r2SCAN predicts that tellurium substituting for oxygen in ZnO (net spin 0 μB at charge +2 and 1 μB at charge +1) (remark: one charge would lose its carrier to a band) has a ΔQ (+2/+1) of 7.87 amu^½ Å and a largest shift in atomic position between the relaxed +2 and +1 charge states of 0.84 Å.

r2SCAN gives the copper interstitial adjacent to scandium substituting for hafnium in monoclinic HfO2 (net spin 1 μB at charge +1 and 0 μB at charge 0) a ΔQ (+1/0) of 5.55 amu^½ Å and a largest shift in atomic position between the relaxed +1 and 0 charge states of 0.59 Å.

DD-r²SCAN gives Sc on Si's site next to interstitial C in 4H-SiC (P63mc) (on the quasi-cubic site of Si, net spin 0 μB at charge +1 and 1 μB at charge 0) a ΔQ (+1/0) of 1.84 amu^½ Å and a largest shift in atomic position between the relaxed +1 and 0 charge states of 0.22 Å.

HISS predicts that nitrogen substituting for oxygen in cubic Y2O3 (Ia-3, cubic) (net spin 0 μB at charge +1 and 1 μB at charge 0) (remark: one charge is never the lowest (negative U); the spin is unsure) has a ΔQ (+1/0) of 5.64 amu^½ Å and a largest shift in atomic position between the relaxed +1 and 0 charge states of 0.83 Å.

HISS predicts that a substitutional technetium atom in Si (net spin 2 μB at charge +1 and 1 μB at charge 0) has a ΔQ (+1/0) of 0.73 amu^½ Å and a largest shift in atomic position between the relaxed +1 and 0 charge states of 0.05 Å.

HSE06 predicts that an oxygen vacancy adjacent to lithium substituting for gallium in monoclinic Ga2O3 (on the Ga site with 4 O neighbours at a mean 1.84 Å and the O site with 3 Ga neighbours at a mean 1.91 Å, net spin 2 μB at charge +2 and 1 μB at charge +1) has a ΔQ (+2/+1) of 2.58 amu^½ Å and a largest shift in atomic position between the relaxed +2 and +1 charge states of 0.22 Å.

DD-r²SCAN predicts that an oxygen vacancy adjacent to scandium substituting for hafnium in ordered Hf0.5Zr0.5O2 (Pc, monoclinic) (on the O site with 2 Hf + 2 Zr neighbours at a mean 2.19 Å, net spin 0 μB at charge -1 and 1 μB at charge -2) (remark: the pair isn't bound at some charges) has a ΔQ (-1/-2) of 2.02 amu^½ Å and a largest shift in atomic position between the relaxed -1 and -2 charge states of 0.12 Å.

r2SCAN gives the oxygen interstitial adjacent to phosphorus substituting for silicon in β-Si3N4 (net spin 1 μB at charge 0 and 0 μB at charge -1) (remark: it has rearranged away from the named sites) a ΔQ (0/-1) of 1.08 amu^½ Å and a largest shift in atomic position between the relaxed 0 and -1 charge states of 0.11 Å.

HSE06 gives tin substituting for gallium adjacent to manganese substituting for gallium in GaN (net spin 3 μB at charge +2 and 4 μB at charge +1) (remark: the pair isn't bound at some charges) a ΔQ (+2/+1) of 1.46 amu^½ Å and a largest shift in atomic position between the relaxed +2 and +1 charge states of 0.14 Å.

HISS predicts that F on O's site next to a vacancy of O in alpha-quartz SiO2 (P3221) (net spin 0 μB at charge +3 and 1 μB at charge +2, in a metastable form at charge +2) (remark: one charge is never the lowest (negative U); the pair isn't bound at some charges; an unsure charge correction) has a ΔQ (+3/+2) of 9.81 amu^½ Å and a largest shift in atomic position between the relaxed +3 and +2 charge states of 1.01 Å.